{"formula": "reactant complex of the gas-phase abstraction Pt(MeCp)(CH3)3 + OH → Pt(MeCp)(CH2)(CH3)2 + H2O", "case": "doublet spin state", "xc": "ωB97X-D3(BJ)", "S − S(separated reactants) at 298 K and 1 bar [J/(mol K)]": -132.4, "sum of Hirshfeld charges on the atoms of the first reactant [e]": 0.03, "integrated spin density on the atoms of reactant 1": 0.04}
{"formula": "a-Al₂O₃ (7.2 OH/nm²)", "case": "MoCl5 adsorbed on a full inhibitor layer of phenol (bound by phenol + OH* → C6H5O* + H2O; 3.6 per nm²), less one molecule per cell,, 1.11 nm² periodic slab model", "xc": "r2SCAN+rVV10", "remark": "one patch of a glass that a learned potential made; the slab has a lower form", "closest approach of the molecule's Cl to any surface H atom [Å]": 2.31, "closest approach of the molecule's Cl to any surface Al atom [Å]": 2.39, "vertical position of the precursor's Mo atom relative to the topmost non-hydrogen atom of the unperturbed layer, positive above [Å]": -1.2, "q_Bader of the adsorbed molecule [e]": -0.74}
{"formula": "non-crystalline In–Ga–Zn oxide with [In]:[Ga]:[Zn] = 3:1:2", "case": "O atom (bonded to 3 In and 1 Zn; 2.68 Å from the defect) at an O vacancy holding one H (charge +1; as H on metal; the missing O was bonded to 2 In and 2 Zn; nearest metals Zn at 1.8 Å, In at 2.1 Å, In at 2.5 Å, Zn at 2.6 Å and In at 3.1 Å)", "xc": "HSE06 on r2SCAN geometries", "remark": "such values missed their lab check; a learned potential made the glass", "electric quadrupole coupling constant C_Q of the O-17 nucleus [MHz]": -2.64}
{"formula": "a Si dangling bond (backed by two Si and one O) near the interface of SiO2 on Si0.75Ge0.25(001) strained to Si", "case": "0.7 Å into the Si0.75Ge0.25 from interface 2, total charge 0, reaction: Si-H + HF → Si-F + H2", "xc": "HISS", "remark": "one path at one site in one model; an end point may not be fully relaxed; not checked against measurements", "activation barrier in the forward direction [eV]": 1.45}